Simulation summary

1. α-cristobalite SiO2(101) with 4.9 NH2 per nm², etch step (*O)2SiF2 + HF(g) + H2O(g) → (*O)SiF3 + *OH + H2O(g) (HF breaking the Si-O back bond, with H2O as the proton's relay; once the site has reacted with 1 HF), 1.63 nm² cell: transition-state theory on HSE06-D3(BJ)//r2SCAN+rVV10 with a ωB97M-V cluster correction (remark: r2SCAN+rVV10 missed its lab check on barriers; the surface is metastable, as it has a lower form) log10 of the rate constant in s⁻¹ for reaction from the adsorbed state at 25 °C -9.6, log10 of the rate constant in s⁻¹ for reaction from the adsorbed state at 250 °C -0.8, log10 of the rate constant in s⁻¹ for reaction from the adsorbed state at 600 °C 3.8